Relaxed structures from a DFT study of the Se vacancy at the Zn core of the 30° Shockley partial in ZnSe (F-43m)

They can include metastable forms and reference structures, such as a clean host or a free molecule. Learned potentials proposed many of the starting structures, and made any amorphous part.

The defect in the dipole's cell (Se287Zn288, charge +1, net moment 1 μB), relaxed in r2SCAN:
575
Lattice="21.4935 -19.6491 0.9503 20.2659 19.6491 -1.1305 0 0 16.0278" pbc="T T T"
Se 11.006 9.393 -0.537
Zn 27.244 10.227 -0.52
Se 27.239 12.659 -0.482
Se 15.689 6.121 -0.376
Zn 24.955 6.962 -0.409
Se 17.986 9.389 -0.374
Se 24.938 9.401 -0.429
Zn 13.326 10.21 -0.442
Zn 20.301 10.208 -0.372
Se 13.342 12.69 -0.449
Zn 15.677 13.474 -0.364
Zn 22.629 13.491 -0.382
Zn 22.727 3.676 -0.26
Se 22.663 6.124 -0.346
Zn 18.004 6.931 -0.341
Se 20.313 12.662 -0.349
Se 22.667 15.942 -0.309
Zn 18.065 16.761 -0.267
Se 20.436 2.852 -0.241
Se 25.233 -0.43 -0.059
Zn 13.707 0.408 -0.057
Zn 20.601 0.404 -0.086
Se 16.152 -3.695 0.139
Se 23.116 -3.685 0.095
Zn 18.444 -2.867 0.08
Zn 25.427 -2.882 0.123
Se 30.202 -3.61 0.235
Se 13.911 -6.982 0.328
Se 27.865 -6.94 0.251
Zn 30.182 -6.108 0.326
Zn 11.543 -2.885 0.286
Zn 9.288 -6.18 0.533
Se 9.274 -3.758 0.599
Zn 32.55 -2.9 0.583
Se 37.219 -3.708 0.656
Zn 4.722 -2.867 0.759
Se 39.671 -0.424 0.808
Zn 37.382 0.408 0.848
Se 4.828 -0.413 0.897
Se 32.778 -0.416 0.864
Zn 9.398 0.326 0.999
Zn 2.55 0.424 0.972
Se 37.564 2.859 1.055
Zn 5.119 3.679 1.204
Zn 33.024 3.788 1.23
Se 33.063 6.201 1.268
Zn 30.733 0.638 1.404
Se 9.815 2.776 1.365
Se 30.722 3.001 1.39
Zn 7.516 6.907 1.403
Zn 28.455 6.91 1.38
Se 28.426 9.36 1.437
Se 12.164 6.057 1.535
Zn 26.085 13.482 1.536
Zn 12.178 3.557 1.584
Zn 26.194 3.699 1.641
Se 26.144 6.135 1.577
Zn 14.48 6.901 1.613
Se 14.487 9.377 1.57
Se 21.465 9.39 1.63
Zn 16.809 10.19 1.625
Zn 23.773 10.216 1.582
Se 16.831 12.656 1.64
Se 23.772 12.66 1.612
Se 16.952 2.853 1.727
Se 23.916 2.852 1.744
Se 19.185 6.122 1.67
Zn 21.491 6.941 1.658
Zn 19.156 13.475 1.658
Se 19.205 15.935 1.728
Zn 21.532 16.771 1.707
Zn 19.254 3.669 1.752
Se 21.775 -0.421 1.935
Se 28.688 -0.418 1.931
Zn 17.143 0.405 1.913
Zn 24.059 0.409 1.923
Se 14.867 -0.429 1.954
Se 24.255 -16.772 2.113
Zn 19.63 -15.949 2.132
Se 19.623 -3.683 2.092
Se 26.635 -3.679 2.15
Zn 14.971 -2.876 2.134
Zn 21.926 -2.872 2.083
Se 19.696 -13.498 2.207
Se 26.662 -13.506 2.231
Zn 22.023 -12.675 2.191
Se 22.04 -10.219 2.211
Zn 17.414 -9.392 2.247
Zn 24.363 -9.41 2.229
Se 17.38 -6.95 2.224
Se 24.352 -6.948 2.193
Zn 19.688 -6.133 2.177
Zn 26.673 -6.149 2.239
Zn 28.958 -2.887 2.197
Zn 15.118 -12.647 2.293
Se 29.017 -10.257 2.319
Se 15.102 -10.216 2.326
Se 31.349 -6.946 2.349
Zn 12.743 -6.153 2.333
Se 12.697 -3.726 2.286
Zn 31.335 -9.433 2.403
Zn 10.452 -9.42 2.47
Se 10.443 -6.993 2.519
Zn 33.684 -6.175 2.516
Se 33.731 -3.697 2.585
Zn 8.135 -2.885 2.614
Se 5.827 -3.731 2.744
Zn 36.082 -2.904 2.673
Zn 40.848 0.415 2.822
Se 8.235 -0.505 2.891
Se 36.235 -0.436 2.855
Zn 6.013 0.383 2.926
Zn 33.986 0.452 2.881
Se 1.375 -0.418 2.958
Zn 36.467 3.714 3.076
Se 6.27 2.839 3.21
Se 34.145 2.882 3.181
Zn 31.91 7.014 3.287
Zn 8.666 3.521 3.389
Zn 29.557 3.793 3.43
Se 8.673 6.038 3.41
Se 29.6 6.202 3.428
Zn 10.988 6.889 3.518
Se 11.001 9.375 3.469
Zn 27.258 10.201 3.455
Se 27.242 12.64 3.513
Se 13.426 2.811 3.63
Se 15.684 6.114 3.628
Zn 24.971 6.955 3.587
Se 17.983 9.386 3.632
Se 24.946 9.394 3.573
Zn 13.325 10.185 3.57
Zn 20.299 10.205 3.635
Se 13.349 12.66 3.576
Zn 15.68 13.463 3.648
Zn 22.626 13.488 3.625
Se 27.336 2.872 3.675
Zn 15.731 3.649 3.704
Zn 22.738 3.678 3.74
Se 22.674 6.125 3.659
Zn 17.999 6.926 3.664
Se 20.309 12.66 3.657
Se 22.662 15.939 3.699
Zn 18.07 16.757 3.744
Se 20.446 2.854 3.767
Se 11.411 -0.524 3.91
Se 18.315 -0.417 3.933
Se 25.239 -0.431 3.945
Zn 13.636 0.349 3.936
Zn 20.602 0.406 3.924
Zn 27.49 0.446 3.908
Se 20.763 -16.78 4.127
Zn 23.1 -15.951 4.116
Se 16.15 -3.687 4.144
Se 23.113 -3.686 4.101
Zn 18.443 -2.865 4.086
Zn 25.424 -2.889 4.13
Se 23.17 -13.494 4.191
Zn 18.565 -12.666 4.22
Zn 25.503 -12.684 4.226
Se 18.566 -10.219 4.245
Se 25.527 -10.219 4.238
Zn 20.883 -9.402 4.215
Se 20.858 -6.949 4.184
Zn 16.212 -6.13 4.229
Zn 23.172 -6.144 4.187
Se 30.2 -3.627 4.245
Se 16.246 -13.494 4.281
Zn 13.941 -9.397 4.338
Zn 27.856 -9.42 4.304
Se 13.913 -6.966 4.33
Se 27.861 -6.942 4.258
Zn 30.184 -6.127 4.336
Zn 11.55 -2.877 4.324
Se 11.628 -10.212 4.461
Zn 9.28 -6.168 4.54
Se 9.263 -3.75 4.607
Zn 32.551 -2.92 4.589
Se 37.227 -3.72 4.674
Zn 4.718 -2.874 4.769
Se 39.694 -0.43 4.823
Se 4.809 -0.418 4.91
Se 32.771 -0.423 4.873
Zn 37.414 0.411 4.871
Zn 2.534 0.424 4.975
Se 37.581 2.861 5.064
Zn 5.106 3.682 5.197
Zn 33.077 3.785 5.204
Se 33.07 6.201 5.27
Zn 30.737 0.651 5.414
Se 9.902 2.781 5.45
Se 30.752 3.019 5.449
Zn 7.509 6.919 5.377
Zn 28.422 6.999 5.449
Se 12.184 6.103 5.544
Se 28.416 9.424 5.468
Zn 26.096 13.483 5.531
Zn 12.211 3.629 5.59
Se 26.14 6.143 5.596
Zn 14.502 6.919 5.621
Se 14.494 9.389 5.587
Se 21.471 9.391 5.634
Zn 16.817 10.195 5.634
Zn 23.781 10.216 5.585
Se 23.78 12.662 5.615
Se 16.951 2.856 5.73
Zn 26.172 3.709 5.675
Se 19.188 6.123 5.675
Zn 21.496 6.94 5.661
Se 16.835 12.659 5.654
Zn 19.158 13.477 5.667
Se 19.206 15.935 5.741
Zn 21.532 16.772 5.716
Zn 10.295 0.32 5.822
Se 23.906 2.85 5.761
Zn 19.256 3.67 5.756
Se 21.778 -0.422 5.942
Se 28.701 -0.416 5.95
Zn 17.137 0.407 5.919
Zn 24.061 0.406 5.929
Se 14.858 -0.426 5.957
Se 24.246 -16.772 6.116
Zn 19.641 -15.948 6.143
Se 19.622 -3.682 6.098
Zn 14.982 -2.867 6.147
Zn 21.924 -2.873 6.09
Se 19.704 -13.497 6.214
Se 26.656 -13.503 6.23
Zn 22.029 -12.674 6.2
Se 22.042 -10.218 6.219
Zn 24.365 -9.41 6.238
Se 17.381 -6.948 6.23
Se 24.352 -6.948 6.201
Zn 26.673 -6.153 6.249
Zn 19.689 -6.132 6.184
Se 26.635 -3.679 6.158
Zn 28.959 -2.901 6.207
Zn 15.124 -12.643 6.294
Se 29.015 -10.251 6.317
Se 15.103 -10.211 6.33
Zn 17.416 -9.39 6.253
Zn 12.752 -6.161 6.346
Se 12.712 -3.735 6.3
Zn 31.338 -9.439 6.409
Se 31.35 -6.952 6.36
Zn 10.461 -9.407 6.477
Se 10.447 -6.984 6.523
Zn 33.685 -6.179 6.528
Se 33.729 -3.698 6.599
Zn 8.154 -2.878 6.641
Se 5.843 -3.723 6.747
Zn 36.082 -2.906 6.683
Zn 40.855 0.414 6.841
Se 8.207 -0.449 6.861
Se 36.233 -0.436 6.861
Zn 5.972 0.451 6.911
Zn 33.985 0.451 6.9
Se 1.381 -0.417 6.974
Zn 36.479 3.715 7.079
Se 6.276 2.885 7.205
Se 34.152 2.884 7.188
Zn 31.911 7.023 7.279
Zn 8.666 3.648 7.372
Se 8.665 6.118 7.404
Zn 29.569 3.798 7.479
Se 29.601 6.209 7.454
Zn 11.001 6.905 7.533
Se 11.005 9.391 7.483
Zn 27.244 10.235 7.483
Se 27.24 12.666 7.529
Se 13.447 2.842 7.636
Se 15.691 6.123 7.639
Zn 24.966 6.959 7.604
Se 17.988 9.389 7.64
Se 24.943 9.399 7.585
Zn 13.326 10.203 7.586
Zn 20.304 10.207 7.639
Se 13.343 12.681 7.6
Zn 22.632 13.489 7.629
Se 27.347 2.878 7.696
Zn 15.755 3.664 7.716
Se 22.672 6.125 7.67
Zn 18.006 6.932 7.671
Se 20.315 12.661 7.663
Zn 15.679 13.468 7.66
Se 22.669 15.941 7.704
Se 20.446 2.854 7.776
Zn 22.737 3.679 7.758
Zn 18.066 16.758 7.755
Se 18.32 -0.414 7.938
Zn 20.61 0.406 7.935
Zn 27.489 0.449 7.933
Se 11.462 -0.467 7.969
Se 25.241 -0.429 7.951
Zn 13.708 0.411 7.957
Se 20.773 -16.78 8.138
Zn 23.109 -15.95 8.128
Se 23.113 -3.684 8.108
Zn 18.449 -2.862 8.095
Zn 25.423 -2.887 8.139
Se 23.176 -13.493 8.201
Zn 18.572 -12.664 8.225
Zn 25.511 -12.687 8.237
Se 25.53 -10.221 8.247
Zn 20.885 -9.4 8.222
Se 20.859 -6.947 8.191
Zn 16.217 -6.13 8.236
Zn 23.173 -6.141 8.195
Se 16.157 -3.688 8.153
Se 16.252 -13.493 8.284
Se 18.568 -10.217 8.251
Zn 13.946 -9.397 8.343
Zn 27.862 -9.429 8.316
Se 13.918 -6.967 8.342
Se 27.863 -6.947 8.267
Zn 30.183 -6.123 8.344
Se 30.2 -3.623 8.254
Zn 11.544 -2.881 8.299
Se 11.629 -10.206 8.468
Zn 9.29 -6.173 8.544
Se 9.275 -3.752 8.612
Zn 32.554 -2.91 8.603
Se 37.221 -3.714 8.69
Zn 4.725 -2.87 8.769
Se 39.68 -0.427 8.834
Se 4.829 -0.415 8.91
Se 32.783 -0.418 8.894
Zn 37.395 0.408 8.887
Zn 9.397 0.327 9.01
Zn 2.552 0.424 8.986
Se 37.588 2.86 9.068
Zn 5.12 3.681 9.218
Zn 33.101 3.807 9.2
Se 33.081 6.212 9.262
Se 9.814 2.777 9.379
Zn 7.517 6.911 9.418
Zn 30.747 0.608 9.492
Se 30.785 2.992 9.501
Zn 28.419 7.016 9.463
Se 28.415 9.435 9.482
Zn 26.086 13.484 9.55
Zn 12.177 3.558 9.598
Se 12.165 6.058 9.551
Se 26.144 6.144 9.612
Zn 14.481 6.899 9.629
Se 14.49 9.375 9.592
Se 21.467 9.392 9.642
Zn 16.813 10.189 9.641
Zn 23.774 10.218 9.594
Se 23.774 12.661 9.624
Se 16.954 2.855 9.74
Zn 26.18 3.708 9.702
Se 19.187 6.123 9.682
Zn 21.491 6.943 9.67
Se 16.837 12.654 9.66
Zn 19.16 13.474 9.673
Se 19.21 15.933 9.746
Zn 21.536 16.771 9.721
Se 23.918 2.851 9.777
Zn 19.256 3.671 9.765
Zn 17.145 0.407 9.927
Se 14.869 -0.425 9.968
Se 21.794 -0.416 9.954
Se 28.685 -0.415 9.964
Zn 24.085 0.404 9.953
Se 24.256 -16.771 10.128
Zn 19.649 -15.946 10.149
Se 19.628 -3.678 10.107
Zn 14.974 -2.871 10.148
Zn 21.932 -2.868 10.102
Se 19.704 -13.495 10.223
Se 26.663 -13.504 10.246
Zn 22.03 -12.671 10.206
Se 22.043 -10.215 10.226
Zn 24.365 -9.407 10.244
Se 17.385 -6.944 10.239
Se 24.352 -6.944 10.207
Zn 19.694 -6.128 10.192
Se 26.628 -3.675 10.164
Zn 28.95 -2.896 10.213
Zn 15.142 -12.636 10.296
Se 29.019 -10.252 10.336
Se 15.109 -10.208 10.337
Zn 17.422 -9.385 10.259
Zn 12.749 -6.143 10.347
Zn 26.672 -6.147 10.254
Se 12.699 -3.718 10.3
Zn 31.336 -9.423 10.421
Se 31.348 -6.933 10.373
Zn 10.462 -9.398 10.486
Se 10.446 -6.975 10.536
Zn 33.674 -6.134 10.549
Se 33.7 -3.644 10.644
Zn 8.136 -2.882 10.628
Zn 36.066 -2.897 10.695
Se 5.829 -3.729 10.757
Zn 40.855 0.416 10.844
Se 8.237 -0.503 10.905
Se 36.209 -0.428 10.882
Zn 6.014 0.385 10.939
Se 1.381 -0.417 10.975
Zn 33.942 0.413 11.003
Zn 36.512 3.725 11.082
Se 6.271 2.841 11.224
Se 34.177 2.879 11.167
Zn 29.45 3.883 11.311
Zn 31.935 7.028 11.264
Zn 8.667 3.523 11.403
Se 8.675 6.042 11.424
Se 29.617 6.234 11.479
Zn 10.99 6.894 11.532
Se 11.003 9.382 11.484
Zn 27.241 10.229 11.504
Se 27.237 12.661 11.541
Se 13.425 2.812 11.643
Se 15.685 6.111 11.642
Zn 24.957 6.965 11.616
Se 17.986 9.385 11.646
Se 24.938 9.403 11.593
Zn 13.324 10.199 11.585
Zn 20.301 10.205 11.648
Se 13.349 12.678 11.591
Zn 22.629 13.489 11.638
Se 27.363 2.857 11.74
Zn 15.73 3.648 11.717
Se 22.665 6.128 11.676
Zn 18 6.926 11.677
Se 20.313 12.66 11.671
Zn 15.682 13.471 11.663
Se 22.666 15.94 11.713
Se 20.442 2.854 11.782
Zn 22.731 3.683 11.768
Zn 18.069 16.759 11.757
Se 11.41 -0.522 11.926
Se 18.318 -0.416 11.946
Zn 13.636 0.35 11.949
Zn 20.605 0.406 11.937
Se 25.283 -0.412 11.974
Zn 27.569 0.407 12.029
Se 20.77 -16.778 12.149
Zn 23.106 -15.948 12.133
Se 23.125 -3.676 12.118
Zn 18.446 -2.864 12.101
Se 23.175 -13.49 12.207
Zn 18.576 -12.659 12.235
Zn 25.507 -12.677 12.241
Zn 20.889 -9.396 12.23
Se 20.865 -6.943 12.2
Zn 16.215 -6.128 12.243
Zn 23.18 -6.134 12.205
Se 16.152 -3.686 12.158
Zn 25.436 -2.871 12.157
Se 16.251 -13.486 12.295
Se 18.571 -10.213 12.26
Se 25.532 -10.211 12.253
Zn 13.946 -9.392 12.347
Zn 27.86 -9.405 12.32
Se 13.914 -6.963 12.344
Se 27.865 -6.926 12.273
Se 30.185 -3.589 12.263
Zn 11.55 -2.875 12.34
Zn 30.184 -6.09 12.354
Se 11.63 -10.206 12.474
Zn 9.281 -6.163 12.561
Se 9.263 -3.746 12.624
Zn 32.485 -2.717 12.611
Se 37.225 -3.712 12.689
Zn 4.721 -2.872 12.784
Se 39.685 -0.426 12.838
Se 4.812 -0.417 12.925
Se 32.48 -0.165 12.885
Zn 37.403 0.41 12.888
Zn 2.539 0.426 12.99
Se 37.577 2.864 13.088
Zn 5.108 3.686 13.212
Zn 33.37 3.87 13.191
Se 33.041 6.212 13.28
Zn 7.511 6.926 13.391
Se 9.902 2.781 13.464
Zn 28.42 6.989 13.526
Se 28.414 9.412 13.492
Zn 12.211 3.63 13.604
Se 12.185 6.104 13.556
Se 26.131 6.146 13.611
Zn 14.503 6.92 13.634
Se 14.497 9.39 13.595
Zn 16.819 10.197 13.646
Zn 23.773 10.222 13.605
Se 23.777 12.667 13.633
Zn 26.091 13.492 13.558
Zn 30.624 1.598 13.709
Se 16.946 2.853 13.743
Se 19.183 6.122 13.689
Zn 21.488 6.943 13.678
Se 21.466 9.393 13.65
Se 16.839 12.659 13.665
Zn 19.161 13.478 13.68
Zn 21.534 16.773 13.729
Zn 10.294 0.321 13.838
Se 23.907 2.851 13.774
Zn 19.249 3.669 13.77
Zn 26.173 3.714 13.753
Se 19.209 15.936 13.752
Zn 17.134 0.405 13.93
Zn 24.065 0.404 13.948
Se 14.856 -0.429 13.97
Se 21.78 -0.421 13.954
Se 28.871 -0.281 14.006
Se 24.249 -16.77 14.133
Se 19.623 -3.683 14.113
Zn 21.927 -2.872 14.106
Zn 19.642 -15.944 14.162
Se 19.705 -13.493 14.231
Se 26.659 -13.499 14.244
Zn 22.032 -12.668 14.215
Se 22.048 -10.211 14.234
Se 17.38 -6.95 14.244
Se 24.368 -6.931 14.215
Zn 19.689 -6.133 14.199
Se 26.669 -3.635 14.176
Zn 14.98 -2.87 14.161
Zn 28.983 -2.775 14.223
Zn 15.126 -12.638 14.309
Se 15.097 -10.213 14.344
Se 29.019 -10.242 14.33
Zn 17.415 -9.392 14.267
Zn 24.372 -9.396 14.252
Zn 26.689 -6.114 14.263
Se 12.71 -3.74 14.315
Zn 31.341 -9.423 14.422
Se 31.351 -6.932 14.37
Zn 12.75 -6.166 14.362
Zn 10.456 -9.416 14.5
Se 10.446 -6.992 14.538
Zn 33.673 -6.119 14.52
Se 33.701 -3.624 14.57
Zn 8.154 -2.877 14.658
Zn 36.068 -2.881 14.686
Se 5.842 -3.717 14.767
Zn 33.895 0.43 14.824
Se 8.208 -0.448 14.878
Se 36.178 -0.412 14.857
Zn 40.855 0.416 14.851
Zn 5.973 0.452 14.926
Se 1.381 -0.416 14.985
Zn 29.767 3.505 15.119
Zn 36.453 3.709 15.1
Se 6.277 2.886 15.219
Se 34.096 2.872 15.215
Zn 31.858 6.983 15.329
Zn 8.667 3.649 15.386
Se 29.628 6.001 15.393
Se 8.666 6.119 15.417
Zn 11.002 6.907 15.545
Se 13.445 2.84 15.649
Se 27.404 2.882 15.69
Zn 15.753 3.663 15.731
Se 18.312 -0.419 15.949
Zn 27.476 0.447 15.873
Se 11.461 -0.471 15.984
Zn 23.107 -15.948 16.143
Se 20.77 -16.779 16.155
Se 23.176 -13.491 16.215
Zn 18.561 -12.668 16.239
Zn 20.882 -9.402 16.235
Se 20.859 -6.949 16.205
Zn 23.174 -6.141 16.208
Se 16.235 -13.497 16.301
Zn 25.512 -12.685 16.25
Se 18.563 -10.221 16.266
Se 25.532 -10.218 16.26
Zn 27.863 -9.423 16.328
Zn 16.209 -6.138 16.25
Zn 13.933 -9.414 16.364
Se 11.619 -10.241 16.481
